Relaxed structures from a DFT study of these cases:
- Si on Hf's site with added H near the interface of amorphous HfO2 on amorphous InGaZnO4
- Si on Hf's site near the interface of amorphous HfO2 on amorphous InGaZnO4

They can include metastable forms and reference structures, such as a clean host or a free molecule. Learned potentials proposed many of the starting structures, and made any amorphous part.

A periodic cell (Ga20HHf39In20O160SiZn20, charge +3), relaxed in r2SCAN:
261
Lattice="11 0 0 0 11 0 0 0 26.3517" pbc="T T T"
O 8.06 1.111 0.057
O 6.191 8.467 0.178
In 1.775 9.344 0.353
O 5.264 0.146 0.533
O 4.448 5.796 0.53
Ga 0.904 4.366 0.718
O 10.373 5.598 0.779
O 3.523 8.345 0.787
Zn 5.271 2.107 1.036
In 9.706 2.113 1.011
O 0.248 7.964 1.133
O 7.76 9.88 1.531
O 7.244 5.477 1.629
Zn 7.012 7.517 1.686
In 9.762 9.531 1.93
In 4.909 9.662 1.929
O 0.775 10.328 1.928
In 1.94 1.07 2.004
O 0.775 2.856 1.984
O 1.861 5.42 1.982
Zn 7.33 0.68 2.071
O 3.696 2.202 2.239
Ga 9.053 5.551 2.191
In 3.675 6.657 2.339
O 8.826 7.499 2.345
O 6.668 2.491 2.382
Ga 0.706 6.824 2.529
O 9.273 3.717 2.629
O 9.279 0.939 2.768
Zn 2.994 3.832 2.903
Zn 6.241 4.297 2.886
O 5.407 7.822 2.853
O 3.237 10.504 2.923
O 2.017 7.896 3.175
O 5.908 10.942 3.432
O 4.546 4.94 3.493
O 10.482 5.968 3.628
Ga 1.63 9.68 3.666
Zn 4.282 1.016 3.772
In 0.119 3.882 3.8
Zn 8.187 2.525 3.882
O 10.369 9.325 3.998
O 1.221 0.703 4.148
O 7.614 6.054 4.517
O 2.007 4.064 4.568
In 9.125 7.629 4.555
In 10.191 0.422 4.677
In 5.783 7.274 4.847
Ga 6.853 10.427 4.897
O 3.665 6.887 4.98
O 7.309 8.703 5.043
O 6.796 3.316 5.057
O 10.161 2.737 5.218
O 8.174 0.702 5.323
O 3.742 1.841 5.421
O 2.077 9.533 5.501
In 3.64 4.86 5.561
Ga 7.242 4.884 5.881
In 2.012 0.746 6.136
Zn 5.462 2.202 6.05
Ga 2.957 8.067 6.168
O 5.944 0.096 6.376
O 5.614 5.65 6.386
O 9.901 7.604 6.508
O 10.959 10.857 6.581
O 4.707 8.519 6.787
Zn 0.344 8.917 6.823
Ga 10.587 3.185 6.952
Ga 7.705 0.965 7.154
O 8.375 4.969 7.324
O 1.758 7.557 7.44
O 0.046 4.864 7.548
Ga 4.81 10.2 7.529
O 0.951 2.062 7.632
O 3.184 4.61 7.575
Ga 9.743 6.206 7.638
O 6.422 2.245 7.724
O 9.182 2.232 7.788
Zn 5.498 7.022 7.808
O 3.111 10.894 7.776
Zn 1.688 5.768 8.203
O 8.446 10.68 8.232
In 10.376 0.548 8.55
In 7.792 3.531 8.804
O 7.113 7.33 8.788
O 0.478 9.684 8.916
Ga 4.329 4.599 9.049
Zn 1.945 2.635 9.118
O 5.684 10.464 9.114
Ga 2.251 10.217 9.288
Zn 5.454 1.532 9.434
O 4.4 6.496 9.353
O 10.099 6.841 9.405
In 7.472 9.244 9.362
O 3.839 2.864 9.569
O 6.126 4.558 9.597
O 3.484 9.057 9.971
Ga 10.727 8.503 10.139
O 7.21 1.994 10.245
O 2.089 5.766 10.181
O 1.9 0.685 10.316
O 10.062 1.151 10.607
O 8.846 4.112 10.568
In 6.193 6.592 10.611
Ga 2.991 7.348 10.573
O 9.126 9.253 10.723
Ga 9.461 5.836 10.837
O 1.228 3.204 10.876
Ga 4.814 10.023 11.012
O 4.869 0.865 11.204
O 1.196 8.138 11.194
O 6.31 8.834 11.201
In 8.204 0.72 11.488
In 3.21 2.032 11.532
Zn 6.813 3.42 11.531
In 10.322 3.051 11.736
O 8.098 6.706 11.671
Zn 0.63 0.38 11.784
Ga 1.627 4.872 11.762
O 10.738 5.241 12.011
O 4.245 6.959 11.986
O 3.271 4.032 12.277
O 6.092 5.043 12.267
In 8.474 8.562 12.718
O 4.092 9.676 12.687
O 10.885 9.885 12.711
Ga 4.365 5.333 12.84
O 7.359 2.155 13.007
Ga 0.758 8.262 13.042
O 2.3 1.076 13.166
Zn 5.279 8.315 13.211
O 7.977 10.574 13.155
O 10.549 1.672 13.28
O 1.712 6.471 13.309
Zn 7.376 5.964 13.486
O 10.14 7.441 13.616
O 0.838 3.906 13.724
H 6.843 3.433 13.9
Zn 3.073 10.419 14.031
O 8.839 4.823 14.092
O 6.951 7.773 14.069
Zn 10.051 10.851 14.088
Hf 10.815 5.569 14.235
Hf 1.303 2.172 14.537
O 6.646 4.085 14.634
O 1.707 8.809 14.627
Hf 7.268 0.97 14.695
O 4.093 5.42 14.674
Hf 2.731 7.048 15.067
O 4.45 8.057 15.053
O 0.486 0.379 15.44
O 5.514 1.889 15.447
O 6.113 10.459 15.537
O 8.824 0.065 15.595
O 2.97 2.932 15.555
Si 8.206 4.206 15.559
O 8.428 2.569 15.702
Hf 4.795 3.773 15.67
O 1.118 5.954 15.804
O 3.032 10.855 15.9
O 9.791 4.832 16.078
Hf 5.967 8.556 16.238
O 0.554 2.716 16.449
Hf 9.979 1.39 16.65
Hf 1.288 9.865 16.658
Hf 4.752 0.47 16.822
O 7.302 4.875 16.77
O 7.727 7.932 16.931
O 2.456 7.809 17.04
O 10.767 8.296 17.093
O 10.141 5.108 17.456
Hf 2.255 3.151 17.576
O 4.414 3.943 17.551
Hf 0.72 6.625 17.677
O 5.284 7.205 17.746
O 4.961 9.662 17.743
O 10.59 10.762 17.793
O 6.052 1.303 18.182
O 3.523 1.64 18.18
Hf 6.934 6.182 18.231
Hf 9.075 8.854 18.154
O 9.514 2.112 18.426
O 1.884 4.935 18.449
O 2.266 10.163 18.353
O 8.104 10.515 18.703
Hf 3.591 8.324 18.776
O 1.207 2.236 19.033
Hf 5.348 3.045 19.23
Hf 10.543 3.739 19.322
O 8.364 7.191 19.263
O 10.85 5.965 19.442
O 6.089 4.981 19.535
O 1.591 7.779 19.482
Hf 9.941 0.465 19.708
Hf 2.759 0.632 19.814
O 10.08 9.114 19.933
Hf 6.696 0.394 19.982
O 3.795 6.66 20.037
O 7.064 2.43 20.236
O 8.879 4.569 20.177
O 4.769 1.227 20.446
Hf 1.794 5.881 20.431
O 3.609 9.691 20.4
O 0.794 0.067 20.64
O 10.05 2.252 20.808
O 4.223 3.7 20.77
O 0.795 4.125 20.929
Hf 9.457 6.425 20.906
O 8.449 0.239 21.102
Hf 0.734 9.051 21.101
O 6.278 9.893 21.418
O 2.521 1.821 21.517
Hf 4.755 5.561 21.582
Hf 7.913 3.534 21.723
O 0.34 7.008 21.736
O 8.269 7.728 21.921
Hf 0.677 2.3 21.984
O 6.69 5.139 22.16
O 2.691 5.859 22.203
Hf 4.409 9.278 22.292
Hf 4.346 2.284 22.406
Hf 8.131 9.685 22.419
O 5.274 7.377 22.548
O 2.308 8.699 22.453
O 9.102 5.297 22.639
O 10.308 9.497 22.605
O 4.279 0.192 22.894
O 6.431 2.428 22.852
O 4.342 4.231 23.237
O 9.041 2.743 23.251
O 0.767 0.811 23.523
Hf 7.3 6.689 23.45
Hf 1.71 7.032 23.506
O 0.671 3.41 23.632
O 8.659 0.028 24.037
O 7.243 8.746 24.054
Hf 9.85 4.391 24.346
O 3.417 2.06 24.363
Hf 10.57 10.419 24.44
Hf 7.568 1.949 24.52
O 0.236 6.039 24.542
O 4.146 9.206 24.514
O 6.252 0.358 24.649
O 3.109 6.408 24.75
O 5.922 5.987 24.851
O 0.784 8.652 24.914
Hf 4.258 0.205 24.967
O 8.654 6.367 24.995
Hf 1.352 2.031 25.088
Hf 4.051 4.424 25.213
O 8.231 3.708 25.403
Hf 4.671 7.47 25.567
Hf 10.254 7.267 25.808
Hf 7.414 10.032 25.796
O 5.572 3.235 25.854
O 10.787 3.286 25.945
O 9.392 9.204 25.862
O 10.942 0.741 25.989
O 2.331 3.726 26.044
O 2.507 0.352 26.184
Zn 6.864 4.815 26.206

A periodic cell (Ga20HHf39In20O160SiZn20, charge +3), relaxed in r2SCAN:
261
Lattice="11 0 0 0 11 0 0 0 26.3517" pbc="T T T"
O 8.013 1.041 0.048
O 6.191 8.393 0.111
In 1.833 9.299 0.316
O 4.51 5.697 0.434
O 5.291 0.075 0.452
Ga 0.968 4.339 0.722
O 3.575 8.268 0.658
O 10.414 5.55 0.767
In 9.62 2.164 0.949
Zn 5.314 2.02 1.004
O 0.315 7.918 1.122
O 7.74 9.814 1.527
Zn 7.053 7.502 1.637
O 7.265 5.448 1.688
In 1.948 1.053 1.947
In 9.782 9.525 1.885
In 4.932 9.599 1.85
O 0.81 10.29 1.878
O 0.845 2.864 1.996
O 1.922 5.406 1.964
Zn 7.356 0.618 2.102
O 3.734 2.171 2.187
Ga 9.094 5.527 2.182
In 3.744 6.606 2.192
O 6.708 2.45 2.34
O 8.873 7.469 2.299
Ga 0.776 6.807 2.537
O 9.304 3.688 2.622
O 9.312 0.904 2.708
O 5.433 7.778 2.796
O 3.269 10.482 2.83
Zn 3.028 3.787 2.899
Zn 6.276 4.234 2.932
O 2.106 7.883 3.13
O 5.917 10.889 3.414
O 4.572 4.928 3.468
O 10.533 5.947 3.61
Ga 1.693 9.659 3.61
Zn 4.301 0.973 3.723
In 0.157 3.856 3.792
Zn 8.235 2.493 3.884
O 10.386 9.298 3.957
O 1.248 0.677 4.098
O 7.665 6.028 4.516
In 9.153 7.612 4.526
In 10.22 0.384 4.632
O 2.046 4.035 4.566
In 5.814 7.231 4.787
Ga 6.865 10.399 4.888
O 6.813 3.305 5.024
O 3.711 6.889 4.994
O 7.325 8.674 5.013
O 10.171 2.712 5.195
O 8.2 0.682 5.291
O 3.781 1.789 5.381
O 2.138 9.54 5.448
In 3.676 4.866 5.533
Ga 7.277 4.861 5.879
Zn 5.48 2.185 6.045
In 2.04 0.719 6.09
Ga 3.013 8.091 6.153
O 5.989 0.091 6.379
O 5.652 5.634 6.369
O 9.918 7.584 6.488
O 10.984 10.821 6.544
O 4.746 8.537 6.798
Zn 0.361 8.892 6.8
Ga 10.594 3.173 6.932
Ga 7.734 0.962 7.134
O 8.385 4.944 7.339
O 1.79 7.575 7.405
O 3.221 4.576 7.546
O 0.06 4.862 7.493
Ga 4.843 10.212 7.54
O 0.968 2.037 7.582
Ga 9.743 6.197 7.634
O 6.45 2.245 7.723
O 9.197 2.22 7.776
Zn 5.563 7.028 7.772
O 3.135 10.894 7.756
Zn 1.714 5.759 8.086
O 8.465 10.672 8.221
In 10.402 0.533 8.51
In 7.802 3.518 8.841
O 7.157 7.317 8.787
O 0.503 9.68 8.908
Zn 2.019 2.576 9.037
Ga 4.348 4.607 9.037
O 5.712 10.479 9.131
O 4.456 6.508 9.309
Ga 2.28 10.2 9.262
O 10.108 6.848 9.39
In 7.495 9.232 9.356
Zn 5.507 1.532 9.462
O 3.881 2.847 9.55
O 6.133 4.548 9.653
O 2.165 5.764 10.049
O 3.528 9.063 9.954
Ga 10.752 8.496 10.134
O 1.969 0.666 10.303
O 7.243 2.002 10.304
O 8.944 4.112 10.513
Ga 3.034 7.35 10.511
O 10.118 1.134 10.569
In 6.221 6.549 10.612
O 9.144 9.24 10.731
O 1.233 3.158 10.771
Ga 9.48 5.842 10.836
Ga 4.849 10.022 11.028
O 1.23 8.106 11.17
O 6.343 8.823 11.208
O 4.926 0.868 11.256
In 8.293 0.671 11.472
In 3.241 2.018 11.508
Ga 1.654 4.822 11.543
Zn 0.678 0.384 11.749
In 10.348 3.057 11.707
Zn 6.826 3.348 11.674
O 8.073 6.637 11.675
O 10.877 5.304 11.907
O 4.287 6.926 11.928
O 3.24 4.047 12.2
O 6.075 4.918 12.434
In 8.385 8.506 12.693
O 4.092 9.64 12.682
O 10.953 9.899 12.689
Ga 4.33 5.324 12.821
O 7.63 2.153 13.027
Ga 0.757 8.258 13.024
O 7.981 10.539 13.146
O 2.35 1.094 13.168
O 10.598 1.664 13.241
Zn 5.269 8.27 13.22
O 1.689 6.542 13.372
O 8.985 4.62 13.606
O 10.108 7.419 13.559
H 8.657 3.707 13.724
O 0.848 3.892 13.687
Zn 7.354 5.839 13.653
Zn 3.082 10.411 14.026
Zn 10.059 10.85 14.036
Hf 10.851 5.556 14.138
O 6.93 7.719 14.082
Hf 1.317 2.174 14.522
O 4.016 5.451 14.64
Hf 7.277 1.015 14.664
O 1.677 8.846 14.652
Hf 2.695 7.086 15.108
O 4.424 8.091 15.065
O 6.765 4.651 15.229
O 0.488 0.404 15.444
O 5.55 2.001 15.375
O 8.841 0.124 15.54
O 6.094 10.514 15.545
O 2.951 2.962 15.566
Hf 4.8 3.862 15.63
O 8.336 2.586 15.847
O 1.067 5.932 15.811
O 3.041 10.871 15.899
O 9.503 4.965 16.024
Si 7.989 4.143 16.185
Hf 5.906 8.601 16.274
O 0.492 2.786 16.409
Hf 9.986 1.386 16.647
Hf 1.272 9.87 16.642
Hf 4.742 0.568 16.783
O 7.638 7.883 16.99
O 2.399 7.865 17.055
O 10.725 8.313 17.118
O 10.026 5.209 17.406
Hf 2.196 3.232 17.545
O 4.437 4.035 17.509
O 7.411 4.489 17.645
Hf 0.713 6.651 17.67
O 5.168 7.26 17.744
O 4.947 9.777 17.781
O 10.534 10.782 17.791
O 3.455 1.73 18.134
O 6.005 1.385 18.177
Hf 9.029 8.843 18.178
O 2.191 10.22 18.349
O 9.433 2.104 18.422
Hf 6.814 6.276 18.399
O 1.944 5.035 18.481
O 8.038 10.504 18.708
Hf 3.596 8.486 18.858
O 1.113 2.345 18.997
Hf 5.323 3.155 19.232
Hf 10.342 3.729 19.331
O 8.289 7.246 19.345
O 10.756 5.966 19.403
O 1.695 7.688 19.544
Hf 9.851 0.456 19.706
O 5.853 5.215 19.732
Hf 2.666 0.75 19.785
O 10.096 9.127 19.905
Hf 6.615 0.436 19.974
O 6.997 2.5 20.247
O 8.766 4.615 20.232
O 4.705 1.333 20.404
O 3.39 9.906 20.434
Hf 1.612 5.763 20.465
O 4.35 7.487 20.473
O 0.699 0.145 20.648
O 4.132 3.805 20.745
O 9.913 2.264 20.83
O 0.601 4.12 20.952
Hf 9.412 6.437 20.965
O 8.361 0.257 21.094
Hf 0.76 9.095 21.094
O 6.22 9.886 21.386
O 2.434 1.915 21.487
Hf 4.805 5.687 21.585
O 0.299 6.997 21.727
Hf 7.858 3.532 21.792
O 8.231 7.733 21.942
Hf 0.573 2.233 21.996
O 2.721 5.975 22.065
O 6.687 5.173 22.205
Hf 4.36 9.193 22.19
Hf 4.284 2.325 22.362
Hf 8.094 9.701 22.431
O 2.25 8.702 22.469
O 10.293 9.505 22.568
O 9.091 5.303 22.699
O 4.217 0.17 22.805
O 6.359 2.448 22.851
O 5.253 7.343 22.962
O 4.309 4.266 23.205
O 8.915 2.78 23.371
O 0.748 0.779 23.503
Hf 7.348 6.669 23.527
Hf 1.696 7.026 23.51
O 0.609 3.373 23.616
O 8.656 10.988 24.037
O 7.304 8.72 24.083
O 3.413 2.066 24.309
Hf 9.837 4.372 24.433
O 4.104 9.2 24.441
Hf 10.542 10.397 24.446
O 0.235 6.016 24.532
O 6.245 0.31 24.566
Hf 7.406 2.013 24.625
O 3.096 6.341 24.715
Hf 4.247 0.176 24.86
O 6.01 5.836 24.87
O 0.783 8.61 24.892
Hf 1.352 2.005 25.073
O 8.675 6.303 25.072
Hf 4.099 4.353 25.184
Hf 4.734 7.425 25.341
O 5.676 3.073 25.731
O 8.328 3.63 25.655
Hf 10.287 7.246 25.836
Hf 7.394 10.014 25.786
O 9.412 9.182 25.897
O 10.92 0.738 25.967
O 10.855 3.262 25.955
O 2.373 3.679 26.024
O 2.506 0.334 26.117
Zn 6.883 4.786 26.284

A periodic cell (Ga20HHf39In20O160SiZn20, charge +3), relaxed in r2SCAN:
261
Lattice="11 0 0 0 11 0 0 0 26.3517" pbc="T T T"
O 8.074 1.133 0.027
O 6.209 8.473 0.173
In 1.775 9.355 0.353
O 5.28 0.14 0.509
O 4.445 5.805 0.531
Ga 0.906 4.373 0.702
O 10.368 5.602 0.753
O 3.525 8.361 0.785
Zn 5.279 2.107 1.023
In 9.716 2.113 1.01
O 0.242 7.97 1.12
O 7.771 9.906 1.514
O 7.244 5.474 1.621
Zn 7.002 7.506 1.686
In 9.759 9.525 1.928
In 4.911 9.674 1.926
O 0.768 10.337 1.919
In 1.935 1.077 2.004
O 0.772 2.861 1.967
O 1.858 5.429 1.963
Zn 7.338 0.694 2.08
O 3.699 2.201 2.221
Ga 9.056 5.554 2.173
O 8.818 7.502 2.337
O 6.675 2.498 2.364
In 3.672 6.663 2.351
Ga 0.702 6.828 2.517
O 9.274 3.72 2.614
O 9.279 0.949 2.771
Zn 2.997 3.835 2.879
Zn 6.249 4.296 2.901
O 5.404 7.831 2.85
O 3.231 10.512 2.911
O 2.01 7.908 3.153
O 5.905 10.95 3.424
O 4.543 4.937 3.482
O 10.477 5.97 3.611
Ga 1.623 9.686 3.66
Zn 4.276 1.022 3.768
In 0.11 3.879 3.795
Zn 8.197 2.534 3.896
O 10.362 9.318 3.991
O 1.206 0.707 4.143
O 2.002 4.063 4.537
O 7.601 6.047 4.517
In 9.114 7.62 4.554
In 10.177 0.412 4.679
In 5.77 7.278 4.854
Ga 6.841 10.425 4.895
O 6.777 3.314 5.045
O 3.646 6.885 4.954
O 7.302 8.702 5.028
O 10.128 2.745 5.21
O 8.162 0.695 5.33
O 3.726 1.843 5.412
In 3.626 4.857 5.548
O 2.073 9.534 5.486
Ga 7.223 4.878 5.885
In 1.997 0.744 6.135
Zn 5.443 2.195 6.053
Ga 2.939 8.06 6.151
O 5.922 0.082 6.369
O 5.59 5.649 6.368
O 9.869 7.592 6.515
O 10.942 10.838 6.574
O 4.695 8.499 6.771
Zn 0.319 8.9 6.833
Ga 10.541 3.187 6.956
Ga 7.682 0.952 7.163
O 8.346 4.946 7.332
O 1.736 7.547 7.419
O 0.009 4.865 7.545
Ga 4.79 10.182 7.522
O 0.917 2.058 7.613
O 3.149 4.605 7.551
O 6.393 2.224 7.725
Ga 9.697 6.198 7.655
O 9.147 2.223 7.793
Zn 5.456 6.993 7.818
O 3.087 10.866 7.758
Zn 1.657 5.756 8.195
O 8.415 10.665 8.248
In 10.352 0.54 8.536
In 7.736 3.515 8.831
O 7.073 7.299 8.797
O 0.444 9.675 8.913
Ga 4.277 4.579 9.035
Zn 1.887 2.596 9.137
O 5.656 10.444 9.11
O 4.338 6.482 9.341
Ga 2.227 10.189 9.272
Zn 5.441 1.518 9.448
O 10.031 6.847 9.42
In 7.431 9.208 9.362
O 3.8 2.835 9.546
O 6.071 4.574 9.54
O 3.457 9.032 9.956
O 2.041 5.729 10.177
Ga 10.685 8.507 10.151
O 1.911 0.683 10.277
O 7.181 1.984 10.272
O 10.049 1.131 10.589
O 8.789 4.119 10.573
In 6.146 6.53 10.616
Ga 2.946 7.319 10.563
O 9.077 9.246 10.742
O 1.136 3.166 10.871
Ga 9.395 5.843 10.858
Ga 4.778 9.994 11.009
O 4.871 0.834 11.224
O 1.168 8.119 11.165
O 6.276 8.817 11.214
In 8.197 0.603 11.423
In 3.219 2.014 11.51
In 10.215 3.035 11.739
Zn 6.86 3.345 11.689
Ga 1.552 4.819 11.748
O 8.014 6.663 11.715
Zn 0.648 0.423 11.751
O 10.679 5.241 12.014
O 4.235 6.919 11.959
O 3.219 4.005 12.228
O 6.037 4.952 12.284
In 8.38 8.502 12.745
O 4.017 9.627 12.664
O 10.951 9.918 12.669
Ga 4.311 5.29 12.813
O 7.573 2.069 12.949
Ga 0.742 8.275 13.025
O 2.307 1.083 13.148
Zn 5.222 8.28 13.2
O 8.003 10.521 13.157
O 10.571 1.696 13.28
O 1.679 6.535 13.294
Zn 7.253 5.859 13.594
O 10.109 7.473 13.605
O 0.873 3.973 13.693
Zn 3.041 10.423 14.012
Zn 10.04 10.851 14.009
O 8.835 4.791 14.134
O 6.879 7.746 14.119
Hf 10.759 5.587 14.224
Hf 1.299 2.221 14.482
O 3.973 5.404 14.63
Hf 7.291 1.054 14.65
O 1.667 8.844 14.656
O 6.604 4.483 14.98
Hf 2.698 7.056 15.036
O 4.412 8.078 15.056
O 0.491 0.402 15.425
O 5.525 1.93 15.374
O 8.854 0.11 15.543
O 6.14 10.484 15.532
O 2.945 2.906 15.563
Hf 4.809 3.816 15.627
O 8.387 2.594 15.722
Si 8.149 4.254 15.663
O 1.086 6 15.793
O 3.051 10.866 15.892
O 9.783 4.902 16.091
Hf 5.986 8.548 16.179
O 0.499 2.772 16.356
Hf 9.988 1.405 16.571
Hf 1.309 9.902 16.624
Hf 4.783 0.486 16.77
O 7.735 7.914 16.946
O 2.459 7.814 17.038
O 10.77 8.36 17.128
O 7.554 4.715 17.173
Hf 2.222 3.144 17.523
O 4.433 3.954 17.524
O 10.197 5.16 17.452
Hf 0.729 6.671 17.662
O 5.294 7.204 17.7
O 4.973 9.68 17.715
O 10.588 10.874 17.798
O 6.045 1.333 18.157
O 3.484 1.671 18.22
Hf 9.056 8.864 18.159
Hf 6.949 6.191 18.294
O 2.282 10.172 18.343
O 9.314 2.219 18.39
O 1.858 4.918 18.445
H 8.38 2.446 18.58
Hf 3.628 8.328 18.719
O 8.106 10.545 18.681
O 0.988 2.269 18.88
Hf 5.332 3.078 19.203
Hf 10.624 3.844 19.303
O 8.382 7.239 19.304
O 10.881 6.016 19.457
O 1.614 7.818 19.493
O 6.027 5.055 19.634
Hf 10.009 0.443 19.727
Hf 2.844 0.562 19.831
O 10.101 9.213 19.925
Hf 6.718 0.408 19.97
O 3.808 6.677 20.005
O 7.131 2.475 20.123
O 8.894 4.599 20.152
O 4.821 1.246 20.442
Hf 1.84 5.92 20.418
O 3.676 9.698 20.379
O 0.849 0.08 20.637
O 10.077 2.277 20.76
O 4.216 3.698 20.759
O 0.829 4.155 20.924
Hf 9.481 6.43 20.924
O 8.469 0.269 21.087
Hf 0.762 9.053 21.102
O 6.309 9.909 21.403
O 2.532 1.844 21.452
Hf 4.808 5.558 21.532
Hf 7.953 3.544 21.699
O 0.362 7.036 21.741
O 8.309 7.738 21.943
Hf 0.692 2.316 21.965
O 6.732 5.14 22.178
O 2.728 5.885 22.187
Hf 4.446 9.274 22.289
Hf 4.359 2.297 22.391
O 2.342 8.716 22.435
Hf 8.151 9.702 22.413
O 5.314 7.378 22.508
O 9.153 5.276 22.613
O 10.326 9.52 22.591
O 6.46 2.419 22.778
O 4.279 0.196 22.869
O 9.07 2.738 23.227
O 4.375 4.235 23.218
O 0.777 0.826 23.502
Hf 7.294 6.71 23.452
Hf 1.737 7.043 23.497
O 0.693 3.421 23.614
O 8.669 0.04 24.02
O 7.234 8.775 24.036
O 3.422 2.066 24.337
Hf 9.869 4.399 24.334
Hf 10.582 10.431 24.432
Hf 7.584 1.958 24.489
O 0.259 6.049 24.528
O 4.175 9.205 24.497
O 6.255 0.384 24.626
O 3.129 6.416 24.739
Hf 4.263 0.21 24.948
O 5.927 6.002 24.854
O 0.8 8.666 24.901
O 8.67 6.382 24.965
Hf 1.363 2.039 25.074
Hf 4.059 4.438 25.193
O 8.221 3.73 25.352
Hf 4.677 7.477 25.588
O 5.569 3.243 25.842
Hf 10.264 7.279 25.786
O 9.394 9.212 25.836
Hf 7.415 10.054 25.787
O 10.788 3.286 25.929
O 10.957 0.747 25.975
O 2.335 3.737 26.023
O 2.518 0.358 26.166
Zn 6.863 4.808 26.204
